AlGaBSb3 [Cm] was studied in r2SCAN meta-GGA, where its avg. distance from Ga to its 4 NNs equals 2.606 Å.
a MoTa2Zr2C5(010) slab [Imm2] (t_film = 9.0 Å) was studied in HSE06 hybrid DFT, where its work function φ equals 3.41 eV.
Ga4AlMn3Co8 [Pm-3m] was studied in r2SCAN meta-GGA, where its V/N equals 11.5 Å3/atom.
Within r2SCAN meta-GGA, a neutral Ta-on-Ru antisite (next to 4 Ta and 4 Ti) in Ti3Ta2NbRu6 [P-3m1] (36-atom cell, from the pure elements) is found to have a defect formation enthalpy ΔHf of 0.38 eV.
Within r2SCAN meta-GGA, the (110) surface of Ti2CrRh [P4/mmm] (6.4 Å film) is found to have a mean nearest-neighbour (NN) spacing of 2.601 Å, a slab thickness d between the centres of the outermost atoms of 4.401 Å and a minimum atomic pair distance r_min of 2.550 Å.
Within DFT (PBEsol), a SnGe2(100) slab [C2/m] (d_slab = 12.6 Å, hydrogen termination) is found to have a CBM depth below vacuum of 4.11 eV.
an InPtSr(10-10) slab [P-62m] (t_film = 6.6 Å) was studied in HSE06 hybrid DFT (remark: doubtful: it includes the strain energy of another functional's geometry), where its γ_surf equals 0.75 J/m².
Within DFT (PBEsol), Sn2AgSb [R-3m] is found to have an average DOS within approximately ±0.4 eV of the Fermi level of 0.450 states/eV per atom.
A neutral indium-site vacancy (site 2 of 4) in In2SeS [P6_3mc] (48-atom host supercell, chemical potentials taken from the elemental phases) was studied in PET-OMat-S+D3(BJ) (machine-learned potential), where its defect formation enthalpy ΔHf equals 2.74 eV.
a Ni3CoFe(11-20) slab [R3m] (t_film = 8.6 Å) was studied in DFT (PBEsol), where its average DOS within approximately ±0.2 eV of the Fermi level equals 1.172 states/eV per atom, its spin polarization near EF equals -66.69 % and its largest atomic spin magnetic moment equals 2.949 Bohr magnetons.
Within TM, CsKMnCl4Br2 [I-4m2] (remark: doubtful) is found to have a hole conductivity effective mass (directional harmonic mean) of 1.317 m_0.
Within r2SCAN meta-GGA, Al2Ga3InP6 [Pmm2] is found to have a calculated widest DOS gap near the Fermi level EF of 1.799 eV and a calculated energy gap between occupied and unoccupied states of 1.799 eV.
Within rVV10, C7NH3Se [P1] (remark: doubtful) is found to have an electron band mass of 0.47 m_0.
ZrHfSbAs [P-6m2] was studied in HSE06 hybrid DFT, where its average DOS within approximately ±0.2 eV of the Fermi level equals 0.214 states/eV per atom.
A neutral B-on-Pt antisite in CaLaPt2Ni6B2 [P6/mmm] (36-atom cell, from the pure elements) was studied in SevenNet-l3i5 (machine-learned potential), where its defect formation enthalpy ΔHf equals 1.66 eV.
Within DFT (PBEsol), a neutral As vacancy (next to 1 As, 1 Au and 2 Pt) in Pt3AuAs8 [R-3] (24-atom cell, from the pure elements) is found to have a defect formation enthalpy ΔHf of 1.97 eV.